Computed values

Crystal & System & Functional & Remark & Result \\
\hline
M-phase (P21/c) ZrO2 (110) film with 5 layers of metal ions and vacuum on both sides & bare & one-shot HSE06 on r2SCAN+rVV10 orbitals and geometries & not checked against measurements; the k-mesh can miss a band edge & electron affinity from the bulk band edge for the surface with the higher vacuum level 1.59 eV; χ (bulk CBM, lower-E_vac side) 1.55 eV \\
freestanding (101)-oriented Hf0.5Zr0.5O2 thin film 4 cation layers thick, cut from the ferroelectric orthorhombic Pca2_1 phase & polar axis c, Hf and Zr in alternate planes, with 1 × (F⁻ added on the positive face and O replaced by F on the negative face) per 37 Å² cell & HSE06 on r2SCAN+rVV10 geometries & not checked against measurements; the k-mesh can miss a band edge & electron affinity (EA) based on the bulk conduction band edge, on the face with positive polarisation charge 2.31 eV; electron affinity E_vac − EC (bulk EC, surface with negative bound polarization charge) 3.27 eV \\
freestanding (101)-oriented HfO2 thin film 8 cation layers thick, cut from the ferroelectric orthorhombic Pca2_1 phase & polar axis c, with 1 × (O replaced by 2 F) on each face per 36 Å² cell & one-shot HSE06 on r2SCAN+rVV10 orbitals and geometries & not checked against measurements; it may have no barrier to the lower form; only metastable; the k-mesh can miss a band edge & electron affinity (EA) based on the bulk conduction band edge, on the face with positive polarisation charge 2.04 eV; electron affinity E_vac − EC (bulk EC, surface with negative bound polarization charge) 4.39 eV \\